amorphous In-Zn oxide (In:Zn = 1:1), O atom (bonded to 3 In and 1 Zn; 3.73 Å from the defect) at interstitial H (charge -1; as a hydroxyl; nearest metals In at 2.5 Å, In at 2.7 Å, In at 2.8 Å, In at 2.8 Å and In at 3.1 Å) by r²SCAN (remark: such values missed their lab check; a learned potential made the glass; it may ionize in a larger cell; metals trap two of the electrons, and in HSE06 such forms are almost never as stable as charge +1) -> ¹⁷O C_Q 2.45 MHz, ηQ 0.50
amorphous In-Ga-Zn oxide (In:Ga:Zn = 2:3:1), O atom (bonded to 2 In and 1 Ga; 2.79 Å from the defect) at an O vacancy with one H 2.6 Å away (charge -1; as H on metal; the missing O was bonded to 3 In; the metals nearest to the vacant site are In at 1.5 Å, In at 2.0 Å, In at 2.3 Å, Ga at 3.1 Å and Zn at 3.2 Å) by LAK on r2SCAN geometries (remark: such values missed their lab check; a learned potential made the glass; metals trap two of the electrons, and in HSE06 such forms are almost never as stable as charge +1) -> ¹⁷O C_Q 4.04 MHz
a-In–Ga–Zn–O with cation ratio In:Ga:Zn = 1:2:1, O atom (bonded to 2 In, 1 Ga and 1 Zn; 2.90 Å from the defect) at an O vacancy (charge 0; the missing O was bonded to 1 In and 2 Zn; nearest metals Zn at 1.6 Å, In at 1.6 Å, Zn at 1.9 Å, Ga at 3.4 Å and Ga at 3.6 Å) by HSE06 on r2SCAN geometries (remark: such values missed their lab check; a learned potential made the glass; the sign means little, as η is near 1) -> ¹⁷O C_Q -1.96 MHz
amorphous Ga-Zn oxide (Ga:Zn = 2:1), O atom (neighbours Ga at 1.83 Å (which has 4 O), Ga at 1.93 Å (4 O), Ga at 2.11 Å (5 O); 1.51 Å from the defect) at an O vacancy (charge +2; the missing O was bonded to 3 Ga; nearest metals Ga at 1.9 Å, Ga at 1.9 Å, Ga at 2.1 Å, Ga at 3.2 Å and Zn at 3.5 Å) by LAK on r2SCAN geometries (remark: such values missed their lab check; a learned potential made the glass; includes a lasting rearrangement of the glass) -> ¹⁷O C_Q 5.18 MHz, ηQ 0.38